clean NiSi(010) (Pnma setting, b the shortest axis), W atom (bonded to 4 N, and to Ni of the surface) of intact adsorbed W(NtBu)2(NMe2)2, coverage 0.44 per nm² by RPBE ΔSCF on r2SCAN+rVV10 geometries (remark: not checked against measurements; the thin slab distorts; the surface is metastable, as it has a lower form; partly dissociated, with a bond stretched by over 18%; less sure for a transition metal in a compound) => core-level W 4f7/2 binding-energy shift (relative to W bonded to 4 N in gaseous W(NtBu)2(NMe2)2, after adding the adsorbate-free surface's work function) -0.92 eV
clean (001) face of TiSi$_{2}$ in the C54 structure, W atom (bonded to 4 N, and to 2 Si of the surface) of intact adsorbed W(NtBu)2(NMe2)2, coverage 0.64 per nm² by PBEsol ΔSCF on r2SCAN+rVV10 geometries (remark: not checked against measurements; the thin slab distorts; the surface is metastable, as it has a lower form; partly dissociated, with a bond stretched by over 18%; a bond of the surface opens; less sure for a transition metal in a compound) => core-level W 4f7/2 binding-energy shift (relative to W bonded to 4 N in gaseous W(NtBu)2(NMe2)2, after adding the adsorbate-free surface's work function) -2.07 eV